Calculated properties

* clean Ge(100)-p(2×2) surface with asymmetric dimers, surface Ge atom (bonded to 3 Ge, and to O of the adsorbate; 0.5 Å below the adsorbate-free surface's top heavy atom) beside intact adsorbed MoO2Cl2, coverage 0.78 × 10¹⁴ cm⁻²: r2SCAN ΔSCF on r2SCAN+rVV10 geometries (remark: its lab check passed, but had no case like this; a 3p hole stands in for the 3d one) germanium 3d5/2 ionisation energy referred to the adsorbate-free surface's vacuum level after calibration against a single measured line 34.19 eV, ΔE_B(Ge 3d5/2) relative to the substrate line 0.39 eV, initial-state Ge 3d5/2 chemical shift referenced to the substrate signal 0.30 eV, final-state (screening) contribution to the Ge 3d5/2 binding energy shift from the substrate line 0.09 eV